First-principles data

| formula | space group | system | method | remark | result |
|---|---|---|---|---|---|
| GeF4 on unpassivated, bare Cu(111) | - | coverage 1.14 per nm², reacted: split into GeF3 (on Cu) and F (on Cu), 1 Ge-F bond opened | r²SCAN+rVV10 | this method missed its lab check; other products may be lower | reactive adsorption energy from the gas (negative if exothermic) -1.39 eV |
| amorphous In-Ga-Zn-O (In:Ga:Zn = 1:2:1) | - | O atom (bonded to 2 Ga and 1 Zn; 3.23 Å from the defect) at interstitial H (charge +1; as a hydroxyl; nearest metals In at 2.7 Å, Ga at 2.9 Å, In at 2.9 Å, Ga at 3.2 Å and Ga at 3.3 Å) | r²SCAN | not checked against measurements; a learned potential made the glass; includes a lasting rearrangement of the glass; without the cell's charged background, about 0.2 eV higher per unit of positive charge; with the core hole its sign may differ | initial-state O 1s binding-energy shift (relative to its element's mean in the defect-free film) 0.35 eV; initial-state O 1s binding-energy shift (relative to the same atom without the defect) -0.01 eV |
| *CH3C(CH)N → *CH2C(CH)N + *H on CoSi2(111) (Si-terminated) | - | - | r²SCAN+rVV10//rev-vdW-DF2 | not checked against measurements | reaction energy (each species adsorbed separately) 0.30 eV |
| cluster of 3 iridium atoms on the (100) face of silicon (2×1 reconstruction), with one OH and one H coadsorbed on every dimer and all OH lined up on one side of the row | - | lowest-energy structure found, surface reactions included | r²SCAN+rVV10 | this method missed its lab check; an atom lies within the surface; it reacts with the surface, and a lower structure may well be missing | binding energy per atom against isolated adatoms (positive if bound) 0.71 eV; energy per atom relative to the bulk metal 0.70 eV; binding energy per atom against free atoms (positive if bound) 6.88 eV |
| (Na, Ga)-codoped w-ZnO with Na on 16.7% and Ga on 16.7% of cation sites | - | cell and ions relaxed to zero stress, one Zn32Na8Ga8O48 SQS cell, single ferroelectric domain | r²SCAN | not checked against measurements | elastic constant C11 170 GPa; elastic constant C12 99 GPa; elastic constant C13 87 GPa; elastic constant C33 164 GPa; elastic constant C44 35 GPa |
| ruthenium adsorption system on fcc iridium (111) with one adsorbed atom per cell | - | surface area per cell: 102 Å² | LAK + Boltzmann transport | the same calculation in r2SCAN missed its lab check | diffuseness 1 - p of electron scattering (share of drift momentum lost, 0 if specular) 0.750; added resistivity times thickness per surface of a thick film 4.44 μΩ cm nm; diffuse-scattering cross-section per defect 27.9 Å²; rise in resistivity times thickness over the clean surface's, scaled to one defect per nm² 1.65 μΩ cm nm |
| chlorine interstitial defect in amorphous In-Ga-Zn oxide of metal composition In:Ga:Zn = 4:2:3 | - | site where the -1 charge state is a chloride anion, Cl coordinated to three Zn atoms at 2.39, 2.44 and 2.54 Å, E_F at the conduction band edge, with respect to 1/2 Cl2 | DD-PBE0 | a learned potential made the glass; not checked against measurements; one site in one model | formation energy (charge -1) -1.03 eV |
| amorphous In-Ga-Zn-O (In:Ga:Zn = 1:1:2) | - | O atom (bonded to 4 Zn at 1.93 to 2.11 Å), defect-free, melt-quenched sample 1 | HSE06 on r²SCAN geometries | such values missed their lab check; a learned potential made the glass | quadrupole coupling C_Q of ¹⁷O 2.11 MHz |
| asymmetric 38.8° grain boundary (-8 -11 10)/(16 -5 -2) (Σ95) in CsCl-type NiAl | - | - | r²SCAN | - | excess volume per area 0.33 Å; shortest Al-Al distance 2.47 Å; shortest Al-Ni distance 2.26 Å; shortest Ni-Ni distance 2.34 Å |
| Ti segregated to the coincidence interface between Cu(111) and N-terminated wurtzite AlN(000-1) | - | interfacial solute density of one atom per 0.72 nm², 13:9 surface cells in coincidence at 13.9°, AlN side strained by -2.2% and -2.2% | r²SCAN | not checked against measurements; an idealized interface, with no sites tried inside the AlN; the fracture surfaces are metastable; the conductor would break within itself first | free-surface segregation energy from a substitutional site in bulk Cu (negative if bound) (solute on the Cu fracture surface) -0.50 eV |
| amorphous SiO2 with 4.1 OH per nm² | - | etch step (*O)3Si(OH) + H2O(g) → (*O)2Si(OH)2 + *OH (H2O breaking the Si-O back bond), at a site where one Si atom starts bonded to O at 1.60, O at 1.63, O at 1.64, O at 1.64 Å, 1.45 nm² cell | transition-state theory on RPBE//r²SCAN+rVV10 | r2SCAN+rVV10 missed its lab check on barriers; a higher saddle may lie on the way; one patch of a glass that a learned potential made; one site of one small amorphous model; the surface is metastable, as it has a lower form | log10 of the rate of crossing the barrier in s⁻¹ (from the gas at 1 Torr, per free site, 25 °C) -22.2; log10 of the rate of crossing the barrier in s⁻¹ (from the gas at 1 Torr, per free site, 250 °C) -12.0; log10 of the rate of crossing the barrier in s⁻¹ (from the gas at 1 Torr, per free site, 600 °C) -6.4; log10 of the rate constant of crossing the barrier in s⁻¹ (from the adsorbed state, 25 °C) -14.1 |
| monoclinic (P21/c) HfO2 | - | clamped to the polar phase's (111) plane at +1% biaxial strain, in its own lowest orientation | r²SCAN+rVV10 | - | mean Born effective charge of Hf 5.16 e; mean Born effective charge of O -2.58 e |
| hcp Zn | P63/mmc | (10-10) top surface, current along [-12-10], single crystal with fully diffuse surfaces | r²SCAN + a Boltzmann size-effect model | - | thin-film resistivity at 295 K (5 nm thick) 11.9 μΩ cm; thin-film resistivity at 295 K (10 nm thick) 9.95 μΩ cm; thin-film resistivity at 295 K (20 nm thick) 8.68 μΩ cm |
| rhombohedral GeTe | - | Ru interstitial | DD-RSH-CAM | a lower state may be missing; spin-orbit coupling matters here, and is left out; less sure for a partly filled d or f shell; a charge may not be stable; this method missed its lab check | transition level above valence band (0/-1) 0.39 eV; transition level below conduction band (0/-1) 0.16 eV; transition level above valence band (-1/-2) 0.48 eV; transition level below conduction band (-1/-2) 0.07 eV |
| homogeneous gas reaction in which MoF5 and SiH2Cl2 swap ligands to yield MoClF4 and SiH2ClF | - | - | PBE0-D3(BJ)//ωB97X-D3(BJ) | not checked against measurements | activation enthalpy at 298 K (from separated reactants, doublet path) 13.2 kJ/mol |
| Co(SiH3)(CO)2⁻ + CO⁺ ion-pair channel of gas-phase Co(SiH3)(CO)3 under electron impact | - | - | r²SCAN-D4//ωB97X-D3(BJ) | not checked against measurements; the double hybrid and the other functionals disagree | thermochemical threshold energy at 0 K 13.83 eV |